Simulation summary

HfAl2O5 with an amorphous structure, reaction Al-O + HCl → Al-Cl + H-O of one molecule with one Al-O bond, single representative site in the absence of the molecule, bond length 1.68 Å, bond angle 139° at O, nearest neighbors 4 O for the attacked Al and 2 Al for the leaving O by r²SCAN+rVV10 (remark: a learned potential made the glass) => net Bader charge of the aluminum atom under attack 2.49 e, atoms-in-molecules (AIM) net charge of the leaving oxygen -1.62 e
amorphous Al2SiO5, reaction Al-O + HCl → Al-Cl + H-O of one molecule with one Al-O bond, at one 1.7 Å bond picked for a low transition state and for a low product, with the attacked Al bonded to 4 O, and the leaving O to 2 Al at an angle of 126° to the bond, in the product by r²SCAN+rVV10 (remark: a learned potential made the glass; other bonds change too; the molecule falls apart with no barrier; the attacked bond doesn't fully break) => net Bader charge of the aluminum atom under attack 2.50 e, atoms-in-molecules (AIM) net charge of the leaving oxygen -1.52 e, atoms-in-molecules (AIM) net charge of the molecule's chlorine -0.83 e, atoms-in-molecules (AIM) net charge of the transferred hydrogen 0.67 e